We ran HSE06-D3(BJ)//r2SCAN+rVV10 on the reaction O-H* + O-AlMe(OiPr)* → (O)2Al(OiPr)* + CH4 (later ligand exchange; following O-H* + AlMe2(OiPr) → O-AlMe(OiPr)* + CH4; the grafted Al is bonded to one O and one OH of the surface) on α-cristobalite SiO<sub>2</sub>(101) at a hydroxyl coverage of 4.9 nm⁻² (one OH per silanol Si) (in-plane supercell area of 1.63 nm²) and found that its lowest unoccupied level of the slab (after the step, with any gaseous product gone, relative to vacuum) is -1.19 eV.